Simulation summary

Calculations on the band of the antisymmetric W-C stretch of C bonded to O, Ru and three W (one mode per cell) at the reacting site after the step Ru(dmbd)(CO)3 → Ru(dmbd)(CO)2* + CO* (dmbd = 2,3-dimethylbutadiene) on bare W(110) surface (supercell cross-section 1.1 nm²) with r²SCAN+rVV10 (remark: such values missed their lab check in r2SCAN+rVV10; the product may have lower forms) yield a vibrational frequency in the harmonic approximation of 466 cm⁻¹ and a harmonic frequency with H replaced by D of 469 cm⁻¹.

With HSE06 on r²SCAN geometries, we obtain for an O atom (bonded to 1 In, 1 Ga and 2 Zn; 2.76 Å from the defect) at an O vacancy holding two H (charge +2; as one H on metal and a hydroxyl; the missing O was bonded to 1 Ga and 3 Zn; nearest metals Ga at 1.6 Å, Zn at 2.1 Å, Zn at 2.1 Å, Zn at 2.6 Å and In at 3.4 Å) in amorphous In-Ga-Zn-O (In:Ga:Zn = 1:3:6) (remark: such values missed their lab check; a learned potential made the glass) a ¹⁷O quadrupolar coupling constant C_Q of -3.19 MHz.

With r²SCAN molecular dynamics, we obtain for the recoil ejection of RuCl from the surface of Cl/Ru(0001) at a coverage of 4.0 atoms/nm² (kick along the outward normal to the group fragment of 1 Ru and 1 Cl as a whole with ligands that it shared with its neighbours, which has 9 Ru-Ru and 2 Cl-Ru bonds to the surface and whose Ru lies 1.95 Å below the highest atom, 0.76 nm² cell at 0 K, one trajectory after a recoil of 9.425 eV) a rise of the fragment of 1 Ru and 1 Cl (at 154.68 fs) of 3.54 Å, a rise of the fragment of 1 Ru and 1 Cl (at 199.32 fs) of 4.02 Å and a rise of the fragment of 1 Ru and 1 Cl (at 257.37 fs) of 4.51 Å.

Calculations on an O atom (bonded to 3 In and 1 Zn at 1.92 to 2.28 Å) in amorphous InZnO_x (In/Zn = 1/1) (melt-quench model no. 7, without defects) with HSE06 on r²SCAN geometries (remark: such values missed their lab check; a learned potential made the glass) yield a ¹⁷O quadrupolar coupling constant C_Q of 1.18 MHz.